Computed values

| compound | symmetry | theory | result |
|---|---|---|---|
| Y7PdSe5 (yttrium palladium selenide) | Cmcm | r²SCAN+rVV10 | electrons per atom (filled shells, Y 4d) 2.1; band centre from the Fermi level (filled shells, Y 4d) -3.02 eV; electrons per atom (filled shells, Pd 4d) 9.2; band centre from the Fermi level (filled shells, Pd 4d) -3.30 eV; electrons per atom (filled shells, Se 4p) 4.6; band centre from the Fermi level (filled shells, Se 4p) -5.13 eV |
| G-phase Mn6Ni16Si7 | - | DFT (r2SCAN) | net magnetic moment 0.00 μB/atom |
| CuAgIn2 intermetallic | Imm2 | DFT (r2SCAN) | colour CIELAB (L*) 88; colour CIELAB (a*) 1; colour CIELAB (b*) -2; colour CIELAB (C*) 2 |
| KLiNpF6 (potassium lithium neptunium fluoride) | P-31c | DFT (r2SCAN) | nearest neighbours (Li–F) 2.06 Å; nearest neighbours (Np–F) 2.17 Å; nearest neighbours (K–F) 2.66 Å |